First-principles data

Crystal, Symmetry, Theory, Remark, Result
V2Rh5Ge, Pbam, DFT (r2SCAN), -, largest atomic moment 1.17 μB; magnetisation 0.00 T; size of the spin polarisation at Fermi level 0.00 %; lead of parallel spins over the best other order -4 meV per magnetic atom
PrCo2As2, I4/mmm, DFT (r2SCAN), 4f moments left out; the magnetic order is undecided, net moment 0.38 μB per atom